Computed values

Within PBEsol on rescaled r2SCAN geometries, a free-standing (0001) nanofilm (thickness 2.38 nm) of Os [P6_3/mmc] (11 atomic layers thick, [11-20] transport direction, T = 300 K) (remark: not checked against measurements) is found to have a ballistic conductance per unit width G/W of 39.2 G₀/nm, a ballistic conductance per unit area of 1.28 ×10¹⁵ S/m², a ratio of ballistic conductance per cross-sectional area to that of the bulk of 1.08 and a conductivity ratio σ/σ_bulk assuming equal, constant relaxation times of 0.988. Within optB88-vdW//r2SCAN+rVV10, the reaction RuCp2 → C10H9Ru* + H* (by C-H scission; RuCp2 = bis(cyclopentadienyl)ruthenium) at a full inhibitor layer of butanethiol (bound by BuSH → C4H9S* + ½ H2; 5.7 per nm²) on bare Ru(0001) slab (slab cell with a surface area of 1.57 nm²) (remark: not checked against measurements; from a constrained structure, not a true saddle) is found to have a ΔE‡ relative to the separated reactants of 5.77 eV, an activation energy from the adsorbed state of 6.52 eV and a shift of the transition-state energy by the inhibitor, inhibited less uninhibited surface, each at its best site of 7.32 eV. The reaction [C2H6N]* + Ru(EtCp)2 → EtCp* + [C2H6N]Ru(EtCp) (Ru(EtCp)2 = bis(ethylcyclopentadienyl)ruthenium) at a full inhibitor layer of bis(dimethylamino)dimethylsilane (bound by SiMe2(NMe2)2 → SiC4H12N* + C2H6N*; 1.1 per nm²) on clean (100) surface of TiN (in-plane cell area 1.78 nm², pressure of the gas 10 Pa) was studied in transition-state theory on rev-vdW-DF2//r2SCAN+rVV10 (remark: not checked against measurements; from a constrained structure, not a true saddle; the final products' energy is unknown; with estimated vibrations), where its base-10 logarithm of the per-site net rate in s⁻¹ at 150 °C, assuming no competing reactions equals -42.7, its base-10 logarithm of the per-site net rate in s⁻¹ at 250 °C, assuming no competing reactions equals -34.7 and its base-10 logarithm of the per-site net rate in s⁻¹ at 350 °C, assuming no competing reactions equals -29.2. Within r2SCAN on r2SCAN+rVV10 geometries, an S atom (in C2H5S; bonded to C, and to 3 Rh of the surface) of reacted EtSH (split into C2H5S (on Rh) and H (on Rh)) on Rh(111) (clean surface) (at a coverage of 1.01/nm²) (remark: other products may be lower) is found to have an atoms-in-molecules (AIM) charge on S in the ground state of -0.16 e, an atoms-in-molecules (AIM) charge on S with the core vacancy present and its charge counted of -0.28 e and a Bader electrons gained by the adsorbate upon core-hole creation (overestimates the charge transfer) of 0.98. one K atom on free-standing pristine monolayer 1T-TiS2 (at the transition state for passing through) was studied in r2SCAN+rVV10, where its out-of-plane distance from the center plane of the sheet equals 0.01 Å, its QTAIM charge of K equals 0.73 e, its Hirshfeld magnetic moment of K equals 0.01 μB, its total spin moment of the cell equals 1 μB, its shortest potassium–titanium distance equals 2.72 Å and its shortest potassium–sulfur distance equals 2.74 Å. Within DFT-r2SCAN, N on O's site in amorphous InGaZnO4 (at an O site originally bonded to Ga at 1.92 Å, Zn at 2.00 Å, Ga at 2.11 Å, In at 2.25 Å) (remark: a learned potential made the glass; not checked against measurements, and a related check on crystals missed; a single hole may be bound too weakly; one site in one model) is found to have a (+/0) donor level below the conduction band of 0.85 eV, a (0/-) acceptor level below the conduction band of 0.79 eV, a (+/0) donor level above the valence band of 0.45 eV and a (0/-) acceptor level above the valence band of 0.51 eV. Within r2SCAN-D4/SMD//B3LYP-D4, Si-H bond oxidation by H2O2 in water (SiGe cluster model SiH2(GeH3)-H) (stepwise oxidation mechanism, 3 additional explicit waters, etchant concentration 1 mol/L) (remark: this method missed its lab check) is found to have a Gibbs energy of activation at 25 °C taken as the largest increase from the reactants or any preceding minimum of 94.3 kJ mol⁻¹ and a per-bond log10 TST rate (rate in s⁻¹) for 1 M etchant at T = 25 °C of -3.7. the gas-phase dissociation SiCl3(O2CH)⁻ → SiCl3 + O2CH⁻ was studied in ωB97M-V//ωB97X-D3(BJ) (remark: not checked against measurements), where its dissociation energy (T = 0 K) equals 2.36 eV. Zn/h-BN free-standing monolayer with a pentagon-heptagon grain boundary, tilt angle 21.8°, homoelemental N-N bonds (one Zn atom) was studied in rev-vdW-DF2 on r2SCAN+rVV10 geometries (remark: not checked against measurements), where its permeation barrier through the sheet from the upper side, relative to the adsorption site where the atom lands equals 3.36 eV and its bottom-to-top penetration barrier (Eb) from the as-landed adsorbed state equals 3.31 eV. Cu on Nb's site in amorphous Ni60Nb40 (mean over sites) was studied in RPBE on r2SCAN geometries (remark: not checked against measurements; a learned potential made the glass; only 2 sites gave a value), where its substitutional energy with respect to bulk copper and bulk niobium equals 0.61 eV. C54 TiSi2(001) with 3.8 O atoms per nm², deposited at random and annealed (mean of 2 samples, 157 Å² surface cell, with a the shortest axis and c the longest) was studied in LAK + Boltzmann transport (remark: the same calculation in r2SCAN missed its lab check on pure metals; the bare face reconstructs in this cell), where its 1 - p (0 for a specular surface) equals 0.751, its resistivity increase due to surface scattering times film thickness, per surface, for thick films, averaged over the direction of current flow equals 12.30 μΩ cm nm, its resistivity increase due to surface scattering times film thickness, per surface, for thick films carrying current along [100] equals 13.27 μΩ cm nm and its resistivity increase due to surface scattering times film thickness, per surface, for thick films carrying current along [010] equals 11.31 μΩ cm nm. Within HSE06 on r2SCAN geometries, an In atom (bonded to 4 O and 1 H; to 5 O without the defect; 1.80 Å from the defect) at an O vacancy holding two H (charge 0; as two H on metals; the missing O was bonded to 3 In and 1 Zn; nearest metals In at 2.1 Å, Zn at 2.3 Å, In at 2.5 Å, In at 2.6 Å and Zn at 3.4 Å) in amorphous indium gallium zinc oxide with an atomic ratio of In:Ga:Zn = 1:1:2 (remark: such values missed their lab check, which had only other elements; a learned potential made the glass; includes a lasting rearrangement of the glass) is found to have a ¹¹⁵In quadrupolar coupling constant C_Q of -206 MHz. Co(CO)2⁺ formation from gas-phase CoI(CO)2 (e⁻ + CoI(CO)2 → Co(CO)2⁺ + I + 2e⁻) was studied in ωB97M-V//ωB97X-D3(BJ) (remark: not checked against measurements), where its thermochemical threshold at 0 K equals 9.40 eV. chlorine interstitial (Cl_i) in amorphous In-Ga oxide with In:Ga = 2:1 (EF − E_CBM = 0, Δμ = 0 with respect to ½Cl2) was studied in DD-PBE0 (remark: a learned potential made the glass; not checked against measurements), where its standard deviation of the formation energy over sites, charge state -1 equals 0.29 eV. The reaction AlI2* + F* → Al vacancy + AlFI2(g) at a top Al atom (originally bonded to 3 O and 3 F) on fluorinated (0001)-oriented alpha-phase Al2O3, fluorine areal density 15.3×10¹⁴ cm⁻² (A = 1.37 nm² per surface cell) was studied in HSE06-D3(BJ)//r2SCAN+rVV10 (remark: not checked against measurements), where its energy change on desorption of the etch product equals 1.69 eV. Within rev-vdW-DF2 on r2SCAN+rVV10 geometries, one Y atom on free-standing monolayer GaS with one S vacancy in the upper face (remark: the same calculation in r2SCAN+rVV10 missed its lab check; may not be converged; the highest hop lies on one face, not in the crossing) is found to have a transition-state energy for penetration relative to the free atom of -2.80 eV and a transition-state energy for passing through the sheet, relative to an adatom on the pristine sheet of -1.06 eV. Within DFT-HSE06, a silver substitutional in diamond-cubic Ge [Fd-3m] (remark: an unsure finite-size correction; spin-orbit coupling matters here, and is left out; less sure for a partly filled d or f shell; a charge may not be stable; this method missed its lab check) is found to have a (+/0) donor level above the valence band of 0.07 eV, a (+/0) donor level below the conduction band of 0.69 eV, a (-/2-) double acceptor level above the valence band of 0.61 eV and a (-/2-) double acceptor level below the conduction band of 0.15 eV. In the lab, Ge (Fd-3m) shows a defect level above the valence band of 0.035 eV (for Ag, donor, +/0, DLTS), a defect level above the valence band of 0.035 eV (for Ag, donor, substitutional, DLTS), a defect level below the conduction band of 0.28 eV (for Ag, acceptor, second of three levels) and a defect level below the conduction band of 0.113 eV (single crystal, for Ag, acceptor, 2-/3-, substitutional, ionization enthalpy corrected for capture activation, DLTS). Within r2SCAN + SOC, Ga2NiY [Cmcm] (r2SCAN cell and atomic positions, with b > c > a) is found to have a ballistic conductance per unit area across the (001) plane of 0.305 ×10¹⁵ S/m², a ballistic conductance per unit area across the (100) plane of 0.536 ×10¹⁵ S/m², a ballistic conductance per unit area across the (010) plane of 0.333 ×10¹⁵ S/m², a ballistic conductance per unit area across the (110) plane of 0.520 ×10¹⁵ S/m², a ballistic conductance per unit area across the (101) plane of 0.496 ×10¹⁵ S/m² and a ballistic conductance per unit area across the (011) plane of 0.357 ×10¹⁵ S/m². Within PBEsol ΔSCF on HSE06 geometries, a C atom (bonded to 4 C at 1.54 to 1.55 Å; 1.2 Å into the diamond from the interface) in a stack of SiO2 on diamond(111) (remark: atoms' shifts narrowly missed their lab check; one small model of the interface) is found to have a core-level C 1s binding-energy shift (relative to the mean line inside the diamond) of -0.21 eV, an initial-state part of the C 1s shift (relative to the mean line inside the diamond) of -0.30 eV and a final-state (screening) part of the C 1s shift (relative to the mean line inside the diamond) of 0.09 eV. the reaction TaS⁺(g) → Ta⁺(g) + S(g) was studied in ωB97M-V//ωB97X-D3(BJ) (remark: not checked against measurements; a ground state's spin is unsure; an atom's spin-orbit lowering may be too small), where its dissociation energy (T = 0 K) equals 5.31 eV. An added F atom (bonded to 2 Al at 1.69 to 2.01 Å with an angle of 142°; 1.4 Å into the amorphous Al2O3 from the interface at the N face (000-1) of Al0.25Ga0.75N) at an O vacancy with added 2 F (charge 0; 1.2 Å into the amorphous Al2O3 from the interface at the N face (000-1) of Al0.25Ga0.75N) in a stack of Al2O3 on Al0.25Ga0.75N(0001) was studied in r2SCAN ΔSCF on HSE06 geometries (remark: atoms' shifts narrowly missed their lab check; one small model of the interface; the glass has partly ordered), where its F 1s BE referenced to the Al0.25Ga0.75N VBM (calibrated to a single experimental peak) equals 685.09 eV. Within one-shot HSE06 on r2SCAN+rVV10 orbitals and geometries, a free-standing (110) film of 8 cation layers cut from monoclinic (P21/c) HfO2 (with 4 H2O taken up on each face per 38 Å² cell) (remark: the same calculation in r2SCAN+rVV10 missed its lab check) is found to have a surface energy per unit area (mean of both faces, relative to the crystal and free H2O at 0 K) of -0.47 J m⁻² and a ΔE per adsorbed H2O with respect to the clean film (negative when adsorption is favored) of -1.173 eV. Within DFT-r2SCAN, an O atom (bonded to 2 In and 1 Zn at 1.89 to 2.13 Å) in amorphous indium gallium zinc oxide with an atomic ratio of In:Ga:Zn = 2:1:1 (sample 4, generated by quenching, no defect introduced) (remark: such values missed their lab check; a learned potential made the glass) is found to have an electric quadrupole coupling constant C_Q of the O-17 nucleus of 2.93 MHz and a quadrupolar asymmetry parameter ηQ of 0.50. the reactant complex of the gas-phase silylation CuI + Si2H6 → Cu(SiH3) + SiH3I (singlet) was studied in ωB97X-D3(BJ), where its copper–iodine distance for the bond that the reaction cleaves equals 2.38 Å, its Mayer bond order for the copper–iodine bond that undergoes cleavage in the reaction equals 1.06, its d(Si–Si) of the breaking bond equals 2.35 Å, its Mayer bond order of the Si-Si bond cleaved in the reaction equals 0.88, its Cu-Si bond distance (bond that forms during the reaction) equals 2.41 Å and its MBO of the Cu–Si bond that forms in the reaction equals 0.47. the gas-phase reaction Al(CH3CH(CH2)CH3)Br2 → Al(CH3CH(CH2)CH3)Br + Br was studied in ωB97M-V//PBE0-D3(BJ) (remark: not checked against measurements), where its reaction enthalpy at 298 K equals 422.6 kJ mol⁻¹. Within ωB97X-D3(BJ), gaseous TeO (name: tellurium monoxide) is found to have a zero-point vibrational energy (ZPVE) of 0.055 eV and a harmonic vibrational frequency of 881 cm⁻¹. A full inhibitor layer of trimethoxy(propyl)silane (bound by Si(nPr)(OMe)3 → SiC5H13O2* + CH3O*) on amorphous MoO3 slab with a surface OH density of 4.1 per nm², modeling the native oxide on molybdenum (lateral cell area 1.46 nm², 1.4 molecules per square nanometre) was studied in rev-vdW-DF2//r2SCAN+rVV10 (remark: r2SCAN+rVV10 missed its lab check on layers' densities and losses; not fully relaxed; one patch of a glass that a learned potential made; the reference surface relaxed to a lower form), where its mean per-molecule reaction energy (ΔE) equals -0.97 eV and its reaction energy of re-inserting the least stable molecule into the layer equals -1.15 eV. Within ωB97M-V/C-PCM//B3LYP-D4 with no outer waters, the aqueous complexation of the [Cu(C2H3O2)(H2O)5]⁺ cation by the C2H3O2⁻ anion to produce [Cu(C2H3O2)2(H2O)3] + 2 H2O (ligand, in any protonation state: acetate) (remark: the same calculation in ωB97M-V/SMD missed its lab check) is found to have a log10 K_assoc at T = 25 °C of 11.4. Magnesium at the silicon position in β-Si3N4 (charge 0, Cs symmetry, local vibrational mode: the highest of 6, mostly of atoms other than the defect's Mg) was studied in PBEsol at r2SCAN's lattice (remark: may lie within the host's longitudinal optical band), where its harmonic vibrational frequency equals 1156 cm⁻¹. The reaction Si(nBu)(OH)3 → C4H11O3Si* + H* (by C-H scission; Si(nBu)(OH)3 = butyltrihydroxysilane) on bare W(110) slab (in-plane cell area 1.13 nm², pressure of the gas 10 Pa) was studied in transition-state theory on r2SCAN+rVV10 (remark: this method missed its lab check on sticking probabilities; crowded by its periodic images; the adsorbed molecule has a nearly broken bond; with estimated vibrations), where its log10(A / s⁻¹) for the reaction from the adsorbed state at 250 °C equals 13.4 and its log10(k/s⁻¹) from the adsorbed state at 250 °C equals 6.1. the gas-phase dissociation WCl4(OH) → WCl3(OH) + Cl was studied in r2SCAN-D4//ωB97X-D3(BJ) (remark: not checked against measurements), where its bond dissociation energy (BDE) at 0 K equals 3.39 eV. Within ωB97M-V/SMD//B3LYP-D4, Si–Sn bond cleavage in SiH3-SnH3 (a cluster model of SiGeSn) by HF2⁻ in aqueous solution (3 extra explicit H2O, [etchant] = 1 M, associative pathway) (remark: this method missed its lab check) is found to have a ΔG of the product complex vs. separated reactants (25 °C) of -57.9 kJ mol⁻¹.